First-principles data

r2SCAN+U+rVV10 run on monoclinic PbMn₂O₄ (space group P2₁/m) finished: magnetic moment per atom = 0.00 Bohr magnetons per atom
PBE run on triclinic MnCl₂ (manganous chloride) (space group P1̄) finished: magnetic moment per atom = 0.00 Bohr magnetons per atom